{"compound": "MgZrSe2", "space_group": "P63/mmc, No. 194", "method": "DFT-LDA", "remark": "doubtful: the gap is so narrow that the bands may be inverted", "electron effective mass m* [m_e]": 0.64}
{"compound": "C3NH5Br", "space_group": "P-1, No. 2", "system": "2D sheet, 1 layer", "method": "rVV10", "remark": "doubtful", "electron effective mass m* [m_e]": 2.19}
{"compound": "In2AsPS6", "space_group": "Imm2", "method": "GGA-PBEsol", "electron effective mass m* [m_e]": 0.28}
{"compound": "ordered W0.5Mo0.5STe", "space_group": "Pm, No. 6", "method": "rev-vdW-DF2", "remark": "doubtful", "electron effective mass m* [m_e]": 0.52}
{"compound": "RbKAuAs", "space_group": "Ama2, No. 40", "method": "GGA-PBEsol", "electron effective mass m* [m_e]": 0.32}
{"compound": "InRhF6", "space_group": "C2/m, No. 12", "system": "2D sheet, 3 layers", "method": "r2SCAN+D3(BJ)", "electron effective mass m* [m_e]": 1.83}
{"compound": "Al2Se5", "space_group": "C2/m, No. 12", "system": "2D sheet, 1 layer", "method": "r2SCAN meta-GGA", "electron effective mass m* [m_e]": 0.31}
{"compound": "Li2H8AsPC2O6", "space_group": "P21, No. 4", "method": "rVV10", "electron effective mass m* [m_e]": 0.64}
{"compound": "ordered CdSn0.5Si0.5P2", "space_group": "I-4, No. 82", "method": "r2SCAN+SOC", "electron effective mass m* [m_e]": 0.14}
{"compound": "SrIn2SnO6", "space_group": "R-3", "method": "HISS+SOC", "electron effective mass m* [m_e]": 0.36}
{"compound": "Pb4At7I", "space_group": "Cm", "method": "rVV10", "electron effective mass m* [m_e]": 0.20}
{"compound": "BiSb3S2Se4", "space_group": "Pm, No. 6", "method": "r2SCAN+D3(BJ)", "electron effective mass m* [m_e]": 0.15}
{"compound": "tin monoxide", "space_group": "Pca21, No. 29", "system": "2D sheet, 1 layer", "method": "rev-vdW-DF2", "electron effective mass m* [m_e]": 0.76}
{"compound": "CsK3Sc2In2O8", "space_group": "C2/m", "method": "GGA-PBEsol", "electron effective mass m* [m_e]": 0.35}
{"compound": "Zn2HgBiI3", "space_group": "Pm, No. 6", "method": "r2SCAN meta-GGA", "electron effective mass m* [m_e]": 0.12}
{"compound": "Sb4SiS8", "space_group": "F-43m, No. 216", "method": "MS2", "electron effective mass m* [m_e]": 0.35}
{"compound": "Rb2NiCl5", "space_group": "I4mm, No. 107", "method": "r2SCAN+rVV10", "remark": "doubtful", "electron effective mass m* [m_e]": 2.58}
{"compound": "CrAlSe3", "space_group": "Cmc21, No. 36", "method": "r2SCAN+rVV10", "electron effective mass m* [m_e]": 0.75}
{"compound": "zinc metastannate", "space_group": "Pnma, No. 62", "method": "GGA-PBEsol", "electron effective mass m* [m_e]": 0.17}
{"compound": "CdGa2GeO6", "space_group": "C2/c, No. 15", "method": "GGA-PBEsol", "electron effective mass m* [m_e]": 0.27}
{"compound": "La2ScInO6", "space_group": "P21/c", "method": "r2SCAN+D3(BJ)-ATM", "electron effective mass m* [m_e]": 0.63}
{"compound": "NiSeS5F2", "space_group": "P1, No. 1", "method": "BEEF-vdW", "electron effective mass m* [m_e]": 1.31}
{"compound": "Ga4GeSb2Te", "space_group": "I-42m", "method": "HISS", "remark": "doubtful", "electron effective mass m* [m_e]": 0.06}
{"compound": "AgAl3As2Te2", "space_group": "P-4m2, No. 115", "method": "HSE06 hybrid DFT", "electron effective mass m* [m_e]": 0.38}